First-principles data

Formula & Case & Method & Remark & Result \\
\hline
the aqueous cleavage of the Si-H bond of SiH(GeH3)F-H (a cluster model of SiGe) by OH⁻ & 3 further explicit waters, etchant at 1 mol/L, an alternative to the lowest path found, associative path & ωB97M-V/C-PCM//B3LYP-D4 & this method missed its lab check; rough, as a constrained structure stands in for a saddle & free energy of activation ΔG$_{act}$ (25 °C, max. rise from reactants or any prior minimum) 57.4 kJ/mol \\
aqueous cleavage of the Si-Si bond of SiH(OSiH3)2-SiH3 (a cluster model of silicon's native oxide) by F⁻ & with 3 extra explicit water molecules and 1 M etchant, via an associative route & ωB97M-V/SMD//B3LYP-D4 & this method missed its lab check; B3LYP-D4 and ωB97M-V disagree, so the saddle may be misplaced & free energy of activation ΔG$_{act}$ (25 °C, max. rise from reactants or any prior minimum) 48.7 kJ/mol; log10 k (Eyring, per bond, k in s⁻¹, 25 °C, 1 M etchant) 4.3; log10 of the bimolecular Eyring rate constant per bond (L mol⁻¹ s⁻¹, 25 °C, dilute limit) 4.3 \\
splitting of the silicon–hydrogen bond of Si(GeH$_{3}$)$_{2}$(SiH$_{3}$)–H (a cluster mimicking SiGe) by solvent water & in neat water with 3 additional explicit waters, associative route & PBE0-D3(BJ)/SMD//B3LYP-D4 & this method missed its lab check & free energy of activation ΔG$_{act}$ (25 °C, max. rise from reactants or any prior minimum) 128.5 kJ/mol; log10 of the Eyring rate constant per bond (s⁻¹) in pure water at 25 °C -9.7 \\
the aqueous cleavage of the Ge-Si bond of Ge(OSiH3)(SiH3)2-SiH3 (a cluster model of SiGe under its native oxide) by HF2⁻ & 3 further explicit waters, etchant at 1 mol/L, associative path & LC-ωPBE-D3(BJ)/SMD//B3LYP-D4 & this method missed its lab check; ωB97M-V's barriers for Ge and SiGe are far above those from measured etch rates & free energy of activation ΔG$_{act}$ (25 °C, max. rise from reactants or any prior minimum) 165.6 kJ/mol; log10 k (Eyring, per bond, k in s⁻¹, 25 °C, 1 M etchant) -16.2 \\
the aqueous cleavage of the Si-O bond of Si(OH)3-OSiH3 (a cluster model of SiO2) by water (helped by NH3) & 3 further explicit waters, etchant at 1 mol/L, associative path & PBE0-D3(BJ)/SMD//B3LYP-D4 & this method missed its lab check & free energy of activation ΔG$_{act}$ (25 °C, max. rise from reactants or any prior minimum) 59.0 kJ/mol; log10 k (Eyring, per bond, k in s⁻¹, 25 °C, 1 M etchant) 2.5 \\
the aqueous cleavage of the Si-Ge bond of Si(GeH3)F2-GeH3 (a cluster model of SiGe) by OH⁻ & 3 further explicit waters, etchant at 1 mol/L, associative path & ωB97M-V/C-PCM//B3LYP-D4 & this method missed its lab check; rough, as its top isn't a saddle; ωB97M-V's barriers for Ge and SiGe are far above those from measured etch rates & free energy of activation ΔG$_{act}$ (25 °C, max. rise from reactants or any prior minimum) 39.1 kJ/mol; log10 k (Eyring, per bond, k in s⁻¹, 25 °C, 1 M etchant) 5.9 \\
NH$_{3}$-promoted aqueous Si–F hydrolysis in Si(SiH$_{3}$)$_{3}$–F (a model cluster for Si after halogen etching) & with 3 extra explicit water molecules and 1 M etchant, via an associative route & r²SCAN-D4/SMD//B3LYP-D4 & this method missed its lab check & free energy of activation ΔG$_{act}$ (25 °C, max. rise from reactants or any prior minimum) 29.3 kJ/mol; log10 k (Eyring, per bond, k in s⁻¹, 25 °C, 1 M etchant) 7.7 \\
breaking of the Ge-O bond of GeH$_{3}$-OH with HCl as the aqueous etchant & 3 extra explicit H2O, preassociated etchant at 1 mol/L, alternative to the lowest path found, direct route, no adduct & ωB97M-V/SMD//B3LYP-D4 & this method missed its lab check & free energy of activation ΔG$_{act}$ (25 °C, max. rise from reactants or any prior minimum) 42.2 kJ/mol \\